DFT results

Ta2Zn3O8 (C2/c), Sc_{Zn} (site 2 of 2), substituted fraction x = 1/6 by DFT-LDA -> total magnetic moment per cell 0.958 Bohr magnetons, maximum local spin moment 0.323 Bohr magnetons
calcium thiosilicate (Fddd), Ag_{Ca}, substituted fraction x = 1/8 by DFT-LDA -> total magnetic moment per cell 1 Bohr magnetons, maximum local spin moment 0.226 Bohr magnetons
AlHg2LiSe4 (I-4), Ag_{Hg} (site 1 of 2), substituted fraction x = 1/10 by r2SCAN meta-GGA -> total magnetic moment per cell 0.992 Bohr magnetons, maximum local spin moment 0.126 Bohr magnetons
CsCuBr3 (I4/mmm), neutral Br vacancy (site 2 of 2), 30-atom cell by DFT-LDA -> total magnetic moment per cell 1 Bohr magnetons, maximum local spin moment 0.286 Bohr magnetons
Ga3Al4As7 (Cm), neutral As vacancy (site 6 of 7), 28-atom cell by HSE06 hybrid DFT (remark: doubtful) -> total magnetic moment per cell 0.000 Bohr magnetons, maximum local spin moment 0.000 Bohr magnetons
Ni2H (P-3m1), neutral Ni vacancy, 27-atom cell by r2SCAN meta-GGA (remark: doubtful) -> total magnetic moment per cell 6.96 Bohr magnetons
double perovskite CeNaCs2Cl6, Ba_{Cs}, substituted fraction x = 1/8 by r2SCAN meta-GGA -> total magnetic moment per cell 5 Bohr magnetons, maximum local spin moment 1.202 Bohr magnetons
SiSSe (C2/m), Ga_{Si}, substituted fraction x = 1/12 by DFT-LDA (remark: doubtful: the moment doesn't fit the electron count, so bands are partly filled on this k-mesh) -> total magnetic moment per cell 0.558 Bohr magnetons, maximum local spin moment 0.113 Bohr magnetons
InGa4NAs4 (R3m), Cd substituting for Ga (site 1 of 4), 1 in 16 by r²SCANh (remark: doubtful) -> total magnetic moment per cell 0.250 Bohr magnetons, maximum local spin moment 0.020 Bohr magnetons
stannic sulfide (I-42d), Sb_{Sn}, substituted fraction x = 1/10 by PBEsol+D3 -> total magnetic moment per cell 1 Bohr magnetons, maximum local spin moment 0.194 Bohr magnetons
lithium niobite (R3m), Mo_{Nb}, substituted fraction x = 1/13 by AM05 -> total magnetic moment per cell 0.931 Bohr magnetons, maximum local spin moment 0.242 Bohr magnetons
bismuth(I) bromide (P-1), Ge_{Bi} (site 3 of 4), substituted fraction x = 1/16 by DFT-LDA (remark: doubtful: the moment doesn't fit the electron count, so bands are partly filled on this k-mesh) -> total magnetic moment per cell 0.778 Bohr magnetons, maximum local spin moment 0.394 Bohr magnetons
Rb3BiF6 (R3), neutral Rb vacancy (site 3 of 3), 30-atom cell by GAM -> total magnetic moment per cell 1 Bohr magnetons, maximum local spin moment 0.253 Bohr magnetons
dolomite-type MnB2SnO6, neutral V_{Sn}, 40-site supercell by r2SCAN meta-GGA -> total magnetic moment per cell 16 Bohr magnetons, maximum local spin moment 3.857 Bohr magnetons
AuCoSr2N (P4/mmm), neutral V_{Co}, 30-site supercell by HSE06 hybrid DFT (remark: doubtful) -> total magnetic moment per cell 1.211 Bohr magnetons, maximum local spin moment 1.672 Bohr magnetons
M'-gadolinium orthotantalate, Mo_{Ta}, doped with 12.5% molybdenum by PBEsol+SOC (remark: doubtful) -> total magnetic moment per cell 56.63 Bohr magnetons, maximum local spin moment 6.749 Bohr magnetons, largest orbital moment magnitude on any atom 0.046 Bohr magnetons
IrAsTe (Pmn21), neutral V_{As}, 24-site supercell by MGGAC (remark: doubtful) -> total magnetic moment per cell 0.226 Bohr magnetons, maximum local spin moment 0.063 Bohr magnetons
FeVMg6O8 (P4/mmm), neutral Vac_{Mg} (site 1 of 3), 32-site supercell by HSE06 hybrid DFT -> total magnetic moment per cell 12 Bohr magnetons, maximum local spin moment 3.632 Bohr magnetons
sodium tetrabromogallate (Pnma), neutral V_{Br} (site 2 of 3), 24-site supercell by DFT-LDA -> total magnetic moment per cell 1 Bohr magnetons, maximum local spin moment 0.245 Bohr magnetons
6H-zinc(II) sulfide, Si_{S} (site 1 of 3), substituted fraction x = 1/24 by r²SCAN+D3(BJ) (remark: doubtful: the moment doesn't fit the electron count, so bands are partly filled on this k-mesh) -> total magnetic moment per cell 0.875 Bohr magnetons, maximum local spin moment 0.227 Bohr magnetons
B20 ruthenium monosilicide, Cr_{Ru}, substituted fraction x = 1/16 by MVS (remark: doubtful: the moment doesn't fit the electron count, so bands are partly filled on this k-mesh) -> total magnetic moment per cell 3.407 Bohr magnetons, maximum local spin moment 2.919 Bohr magnetons
CrScNa2Se4 (P2/m), Cd_{Cr}, substituted fraction x = 1/4 by GAM (remark: doubtful: the moment doesn't fit the electron count, so bands are partly filled on this k-mesh) -> total magnetic moment per cell 8.419 Bohr magnetons, maximum local spin moment 3.328 Bohr magnetons
FeLa2LiO6 (R-3), Br_{Fe}, substituted fraction x = 1/4 by EV93 (remark: not the ground state) -> total magnetic moment per cell 8.997 Bohr magnetons, maximum local spin moment 2.383 Bohr magnetons
Ca3Li4Si2N6 (C2/m), neutral N_{i}, 30-site supercell by r²SCAN+D3(BJ)-ATM -> total magnetic moment per cell 1 Bohr magnetons, maximum local spin moment 0.215 Bohr magnetons